- YRhTl5 (P4/mmm): r2SCAN crystal density 11.63 g/cc, formation energy with respect to competing phases 72 meV/atom, E_coh 3.05 eV per atom, DOS(EF) 0.36 per eV per atom
- Na3AuO2 (C2/m): r2SCAN crystal density 4.54 g/cc, formation energy with respect to competing phases 19 meV/atom
- As8S16 (P4): r2SCAN+D4 crystal density 2.14 g/cc
- Rb3AcV2O8 (P-3m1): r2SCAN crystal density 4.39 g/cc, formation energy with respect to competing phases 0 meV/atom, E_coh 5.46 eV per atom
- ZrCo3B2 (P6/mmm): r2SCAN crystal density 7.90 g/cc, formation energy with respect to competing phases 57 meV/atom, E_coh 5.85 eV per atom, DOS(EF) 0.49 per eV per atom
- Co2PtBe2 (I4/mmm): r2SCAN crystal density 10.65 g/cc, E_coh 4.92 eV per atom, DOS(EF) 0.582 per eV per atom
- Y4Fe3PdO12 (P21/c): r2SCAN crystal density 5.99 g/cc, formation energy with respect to competing phases 33 meV/atom, E_coh 6.08 eV per atom
- BiBO3 (R3m): r2SCAN+rVV10 crystal density 7.44 g/cc, formation energy with respect to competing phases 46 meV/atom, E_coh 5.44 eV per atom
- Mn2SbI (P-6m2): r2SCAN+rVV10 crystal density 5.83 g/cc, E_coh 3.04 eV per atom
- FeAlF6 (Imma): r2SCAN+U crystal density 2.62 g/cc
- NpPd2Cd3 (P6/mmm): PBE crystal density 10.14 g/cc, formation energy with respect to competing phases 152 meV/atom, E_coh 2.61 eV per atom, DOS(EF) 0.91 per eV per atom
- Tl2AlF5 (P4/mmm): r2SCAN crystal density 6.06 g/cc, formation energy with respect to competing phases 12 meV/atom, E_coh 4.44 eV per atom
- rubidium auride (RbAu) (Pnma): r2SCAN+rVV10 crystal density 6.78 g/cc, formation energy with respect to competing phases -7 meV/atom, E_coh 2.59 eV per atom; vs expt.: RbAu (CsCl type, Pm-3m): density 6.78 g/cm³
- LaMn6GaGe5 (Cm): r2SCAN crystal density 6.98 g/cc, formation energy with respect to competing phases 136 meV/atom, E_coh 3.72 eV per atom, DOS(EF) 0.47 per eV per atom
- ZnGa2SnAs4 (I-4): r2SCAN crystal density 5.40 g/cc, formation energy with respect to competing phases 3 meV/atom, E_coh 3.09 eV per atom
- Ta2VRe (Fm-3m), treated as non-magnetic: r2SCAN crystal density 15.66 g/cc, E_coh 7.33 eV per atom, DOS(EF) 0.94 per eV per atom